crystal	symmetry	theory	result
tetragonal Ca2Pd3CuSb4	P-4m2	DFT (r2SCAN)	luminous transmittance T_lum for a 10 nm thin film 56 %; width of the hyperbolic region 0.00 eV; mean imaginary part of the interband dielectric function from 800 to 2500 nm 32
C14H16CuN2O6	P21/c	r²SCAN+rVV10	ΔH_f -0.38 eV atom⁻¹
tetragonal CoNi2InC	P4/mmm	DFT (r2SCAN)	Fermi-level density of states 0.43 per eV per atom
cubic KF	Pm-3m	DFT (r2SCAN)	CBM effective mass 0.51 m_0
cubic BaBiF7	Pa-3	DFT (r2SCAN)	calculated smallest direct gap 2.84 eV; calculated band gap with SOC 2.88 eV
RbPa(BO3)2	C2/c	DFT (r2SCAN)	hull distance 29 meV atom⁻¹; cohesive energy 6.64 eV atom⁻¹; ρ_calc 4.74 g/cm^3; SOC-corrected formation energy -2.993 eV atom⁻¹
orthorhombic Ba4MgAu3	Pmm2	DFT (r2SCAN)	lightness (L*) 77; CIELAB a* 2; b* (CIELAB color) 14; chroma (C*_ab) 14
monoclinic Ti8NbBi2	C2/m	DFT (r2SCAN)	resistivity × MFP, worst axis 141 ×10⁻¹⁶ Ω m²
monoclinic Li4CoSnO6	C2	hybrid DFT (HSE06)	calculated smallest direct gap 3.30 eV; calculated band gap with SOC 3.14 eV
tetragonal SrScAg2	P4/mmm	DFT (r2SCAN)	400–700 nm absorption cross section per volume of a sphere in water in the small-particle limit 31 μm²/μm³; 700–1350 nm absorption cross section per volume of a sphere in water in the small-particle limit 10 μm²/μm³
orthorhombic La2Ir5Si4	Fmmm	DFT (r2SCAN)	mean imaginary part of the interband dielectric function from 800 to 2500 nm 22
6R-TaSe2	-	r²SCAN+rVV10	PDOS(E_F) of tantalum 5d orbitals per eV per atom of Ta 1.11; PDOS(E_F) of selenium 4p orbitals per eV per atom of Se 0.16
triclinic NaZnPOS3	P1	DFT (r2SCAN)	atomic volume 20.6 Å^3/atom
Ca4SiN4	P-1	hybrid DFT (HSE06)	calculated energy band gap 2.69 eV
monoclinic Rb2SrZn2S4	C2/m	r²SCAN+rVV10	b-axis hole mass m_h,b 0.43 m_0; effective mass of holes at 10° to the ab-plane normal 8.3 m_0; valence-band hole effective mass at an angle of 10° to a 18 m_0
orthorhombic Fe3Ge	Pmmn	DFT (r2SCAN)	mean Fe Bader volume 11.4 Å^3; mean Ge Bader volume 15.0 Å^3